First-principles data

Calculations on LiBH₄·H₂O (#14) with r²SCAN+rVV10 yield an average partial charge on lithium by Bader partitioning of 0.90 e, an average partial charge on hydrogen by Bader partitioning of -0.23 e, an average partial charge on boron by Bader partitioning of 1.75 e and an average partial charge on oxygen by Bader partitioning of -1.29 e. Calculations on Al₄Co (#65) with r²SCAN yield an average partial charge on cobalt by Bader partitioning of -4.10 e and an average partial charge on aluminum by Bader partitioning of 1.02 e. Calculations on Cu₂PaRa₂Se₅ (#12) with r²SCAN+rVV10 yield an average partial charge on radium by Bader partitioning of 1.48 e, an average partial charge on copper by Bader partitioning of 0.34 e, an average partial charge on protactinium by Bader partitioning of 2.01 e and an average partial charge on selenium by Bader partitioning of -1.13 e. With r²SCAN, we obtain for Hf3Ni2Rh (Cmmm) an average partial charge on hafnium by Bader partitioning of 1.47 e, an average partial charge on nickel by Bader partitioning of -1.38 e and an average partial charge on rhodium by Bader partitioning of -1.67 e. Calculations on Pt2AgAu (C2/m) with r²SCAN yield an average partial charge on platinum by Bader partitioning of -0.13 e, an average partial charge on silver by Bader partitioning of 0.31 e and an average partial charge on gold by Bader partitioning of -0.04 e. With r²SCAN, we obtain for TaAu3 (Pmmn) an average partial charge on tantalum by Bader partitioning of 1.68 e and an average partial charge on gold by Bader partitioning of -0.56 e. With r²SCAN, we obtain for C₄Y₃ (#128) an average partial charge on yttrium by Bader partitioning of 1.82 e and an average partial charge on carbon by Bader partitioning of -1.36 e. Calculations on Br₅La₄S (#12) with r²SCAN+rVV10 yield an average partial charge on lanthanum by Bader partitioning of 1.45 e, an average partial charge on sulfur by Bader partitioning of -1.89 e and an average partial charge on bromine by Bader partitioning of -0.78 e. With r²SCAN+rVV10, we obtain for BiS₃Tl₃ (#11) an average partial charge on thallium by Bader partitioning of 0.52 e, an average partial charge on bismuth by Bader partitioning of 1.36 e and an average partial charge on sulfur by Bader partitioning of -0.98 e. Calculations on C₁₄H₁₂BrNO (#4) with r²SCAN+rVV10 yield an average partial charge on carbon by Bader partitioning of 0.11 e, an average partial charge on hydrogen by Bader partitioning of 0.09 e, an average partial charge on oxygen by Bader partitioning of -1.16 e, an average partial charge on nitrogen by Bader partitioning of -1.33 e and an average partial charge on bromine by Bader partitioning of -0.07 e. With r²SCAN, we obtain for Au₅Ca₄Y (#123) an average partial charge on calcium by Bader partitioning of 1.39 e, an average partial charge on yttrium by Bader partitioning of 1.75 e and an average partial charge on gold by Bader partitioning of -1.46 e. Calculations on Cl₄Li₂Pb (#122) with r²SCAN yield an average partial charge on lithium by Bader partitioning of 0.91 e, an average partial charge on lead by Bader partitioning of 1.37 e and an average partial charge on chlorine by Bader partitioning of -0.80 e.